DFT results

rutile MgF2 in P42/mnm, Cl(F) by r²SCAN with HSE06 band edges (remark: a further charge may be stable) → lowest stable charge state q 0.00 e
baddeleyite (ZrO2), K(Zr) by HSE06 hybrid DFT → lowest stable charge state q -3 e
2H-WS2 in P63/mmc, La(W) by HSE06 hybrid DFT (remark: a charge may not be stable; not checked against measurements) → lowest stable charge state q -3 e
tetragonal perovskite TiBaO3, P(i) by HSE06 hybrid DFT (remark: the perfect host is probably unstable at 0 K; a lower state may be missing; a charge may not be stable; a further charge may be stable; this method missed its lab check) → lowest stable charge state q -1 e